First-principles data

formula, space group, system, theory, remark, result
Nb₂S₃Se, "P3m1, #156", "Ta replacing Nb (next to 6 S), 1 in 8", optB88-vdW, doubtful, density of states within about 0.4 eV of the Fermi level 0.671 states/eV per atom
InGaPAs, Cm, -, r2SCANh+D4, -, calculated widest gap near the Fermi level 1.053 eV; calculated gap between filled and empty levels 1.053 eV
zinc-blende GaSb, -, "neutral Ga-on-Sb antisite, 32-atom cell, Ga-rich", PET-OMat-S (machine-learned potential), -, formation energy 0.65 eV
magnesium cadmium mercury telluride MgCdHgTe₃, "Imm2, #44", -, DFT-r2SCAN, -, lattice constant a 4.636 Å; lattice constant b 4.636 Å; lattice constant c 19.45 Å; density 5.721 g/cm³; mean distance to the nearest neighbour 2.818 Å; shortest distance between two atoms 2.794 Å
GeTe, -, "(11-20) film, about 13 Å thick, with Cd for the outermost Ge", DFT-PBE, -, mean distance to the nearest neighbour 2.801 Å; height between the outermost atoms 11.39 Å; distance from a replaced site to the nearest atom of the rest of the film 2.795 Å
O1-NiO₂, "P3̄m1, #164", "2D sheet, 4 layers", PBE+D3(BJ), -, mean electron effective mass 0.83 electron masses
Li₂ClF, "P4/mmm, #123", -, DFT-PBEsol, -, highest zone-centre vibration of the computed cell 501.0 cm⁻¹
B2 ScAg, Pm-3m, "(110) surface, 12.2 Å film", r2SCAN+rVV10, doubtful: it includes the strain energy of another functional's geometry, surface energy 1.41 J/m²
platinum germanide PtGe₄, "P4/nbm, #125", "(001)-oriented surface, 9.7 Å film", DFT-PBEsol, -, mean distance to the nearest neighbour 2.577 Å; distance between the film's outermost nuclei 7.477 Å; shortest distance between two atoms 2.548 Å
Hf2ZrS2Se4, -, sheet, DFT-HSE06, -, calculated widest gap near the Fermi level 1.401 eV; calculated gap between filled and empty levels 1.401 eV
InSb, Pmmn, "(010) surface, 6.0 Å film", PET-OMat-S (machine-learned potential), -, surface energy 0.20 J/m²
CoAl₃ intermetallic, "P4/mmm, #123", -, DFT (LDA), -, density of states within about 0.2 eV of the Fermi level 0.461 states/eV per atom